- Co3RhSi2 [P21/m], no spin: r²SCAN volume 11 Å³ per atom